Simulation summary

When a Zn atom (bonded to 5 O; 3.99 Å from the defect) at an O vacancy (charge +2; the missing O was bonded to 4 Ga; nearest metals Ga at 2.0 Å, Ga at 2.1 Å, Ga at 2.3 Å, Ga at 2.4 Å and Ga at 3.6 Å) in amorphous GaZnO_x (Ga/Zn = 5/1) is calculated with DFT-r2SCAN (remark: such values missed their lab check; a learned potential made the glass), the ⁶⁷Zn quadrupolar coupling constant C_Q is 29.3 MHz and the electric-field-gradient (EFG) asymmetry η is 0.46. We ran LAK on r2SCAN geometries on a Zn atom (bonded to 4 O; 3.25 Å from the defect) at an O vacancy holding two H (charge 0; as two H on metals; the missing O was bonded to 1 Ga and 2 Zn; nearest metals Ga at 1.8 Å, Zn at 2.0 Å, Zn at 2.1 Å, Zn at 2.8 Å and Zn at 3.7 Å) in amorphous Ga-Zn oxide (Ga:Zn = 1:1) (remark: such values missed their lab check; a learned potential made the glass) and found that its ⁶⁷Zn quadrupolar coupling constant C_Q is -23.8 MHz. We ran DFT-r2SCAN on a Zn atom (bonded to 5 O at 1.94 to 2.39 Å) in amorphous In-Ga-Zn-O (In:Ga:Zn = 1:4:1) (undefected host, quenched structure no. 8) (remark: such values missed their lab check; a learned potential made the glass) and found that its ⁶⁷Zn quadrupolar coupling constant C_Q is -17.5 MHz and its electric-field-gradient (EFG) asymmetry η is 0.39. When a Zn atom (bonded to 4 O; 3.37 Å from the defect) at an O vacancy (charge +2; the missing O was bonded to 4 In; nearest metals In at 2.3 Å, In at 2.4 Å, In at 2.5 Å, In at 2.8 Å and Zn at 3.4 Å) in amorphous In-Zn oxide (In:Zn = 2:1) is calculated with DFT-r2SCAN (remark: such values missed their lab check; a learned potential made the glass; the sign means little, as η is near 1), the ⁶⁷Zn quadrupolar coupling constant C_Q is 23.6 MHz and the electric-field-gradient (EFG) asymmetry η is 0.91. When a Zn atom (bonded to 4 O; 3.04 Å from the defect) at an O vacancy holding two H (charge 0; as two H on metals; the missing O was bonded to 2 In and 2 Zn; nearest metals Zn at 1.9 Å, In at 2.4 Å, Zn at 2.6 Å, In at 2.8 Å and Zn at 3.0 Å) in amorphous InZnO_x (In/Zn = 1/2) is calculated with HSE06 on r2SCAN geometries (remark: such values missed their lab check; a learned potential made the glass), the ⁶⁷Zn quadrupolar coupling constant C_Q is -19.8 MHz. We ran HSE06 on r2SCAN geometries on a Zn atom (bonded to 5 O; 2.84 Å from the defect) at interstitial H (charge +1; as a hydroxyl; nearest metals Ga at 2.5 Å, Zn at 2.6 Å, Zn at 2.8 Å, In at 2.9 Å and In at 2.9 Å) in amorphous In-Ga-Zn oxide (In:Ga:Zn = 2:3:1) (remark: such values missed their lab check; a learned potential made the glass) and found that its ⁶⁷Zn quadrupolar coupling constant C_Q is -13.5 MHz. We ran LAK on r2SCAN geometries on a Zn atom (with a share of the trapped electrons; neighbours O at 1.98, 2.05 and 2.15 Å; nearest metal Zn at 2.45 Å; 4.13 Å from the defect) at interstitial H (charge -1; as a hydroxyl; nearest metals Zn at 2.3 Å, Ga at 2.4 Å, Ga at 2.5 Å, Zn at 2.6 Å and Ga at 3.3 Å) in amorphous Ga-Zn oxide (Ga:Zn = 2:1) (remark: such values missed their lab check; a learned potential made the glass; it may ionize in a larger cell; metals trap two of the electrons) and found that its ⁶⁷Zn quadrupolar coupling constant C_Q is 18.2 MHz and its electric-field-gradient (EFG) asymmetry η is 0.78. We ran DFT-r2SCAN on a Zn atom (bonded to 5 O at 1.95 to 2.36 Å) in amorphous In-Ga-Zn-O (In:Ga:Zn = 1:3:6) (undefected host, quenched structure no. 5) (remark: such values missed their lab check; a learned potential made the glass) and found that its ⁶⁷Zn quadrupolar coupling constant C_Q is -30.5 MHz and its electric-field-gradient (EFG) asymmetry η is 0.44.